Calculations on LiPtGa2 (Fm-3m) with DFT (LDA) yield a density of states within about 0.2 eV of the Fermi level of 0.224 states/eV per atom and a mean Fermi velocity of 10.79 10⁵ m/s.

Calculations on AsGaInSb (R3m) with DFT (LDA) yield a density of states within about 0.2 eV of the Fermi level of 0.097 states/eV per atom.

Calculations on PbTi<sub>3</sub> (P6<sub>3</sub>/mmc) (in the Ti<sub>3</sub>Al lattice) with DFT (LDA) yield a density of states within about 0.2 eV of the Fermi level of 0.988 states/eV per atom.

Calculations on B1 HfN with rSCAN yield a density of states within about 0.2 eV of the Fermi level of 0.299 states/eV per atom and a mean Fermi velocity of 11.04 10⁵ m/s.

With DFT-PBE, we obtain for Co<sub>3</sub>Ir<sub>3</sub>MoTa (Amm2) (-1.5% isotropic strain within the (010) plane) a density of states within about 0.2 eV of the Fermi level of 0.705 states/eV per atom.

Calculations on hexagonal MoP (pressure: 3 GPa) with DFT-PBEsol yield a density of states within about 0.2 eV of the Fermi level of 0.382 states/eV per atom, a mean Fermi velocity of 6.330 10⁵ m/s, a Drude plasma energy (mean over directions) of 5.602 eV, a Drude plasma energy (in the basal plane) of 5.297 eV, a Drude plasma energy (along c) of 6.167 eV and a resistivity times mean free path, ρλ (mean over directions) of 10.90 10⁻¹⁶ Ω m².

With optB88-vdW, we obtain for Ag<sub>2</sub>InSn (P3m1) (+1.6% isotropic strain within the (0001) plane) (remark: doubtful) a density of states within about 0.2 eV of the Fermi level of 0.371 states/eV per atom.

Calculations on GeNi<sub>3</sub>PtSi<sub>3</sub> (Pm) (uniaxial [100] strain of +3%) with DFT (LDA) yield a density of states within about 0.2 eV of the Fermi level of 0.285 states/eV per atom and a uniaxial stress, positive in tension of 5.389 GPa.

Calculations on FeMn (Pm-3m) (at 10 GPa) with DFT-PBEsol yield a density of states within about 0.2 eV of the Fermi level of 1.058 states/eV per atom, a mean Fermi velocity of 3.287 10⁵ m/s and a spin polarisation near the Fermi level of 47.26 %.

Calculations on GeSiTi<sub>2</sub> (P-6m2) (-1.6% isotropic strain within the (0001) plane) with DFT-PBEsol (remark: doubtful) yield a density of states within about 0.2 eV of the Fermi level of 0.587 states/eV per atom.

Calculations on MoTaTiW (Cmm2) ((010) in-plane biaxial strain of +1.6%, no out-of-plane cell relaxation) with PW91 yield a density of states within about 0.2 eV of the Fermi level of 1.084 states/eV per atom.

Calculations on Ag<sub>2</sub>HgSr (Cmcm) (uniaxial [001] strain of +3.6%) with BLYP yield a density of states within about 0.2 eV of the Fermi level of 0.394 states/eV per atom.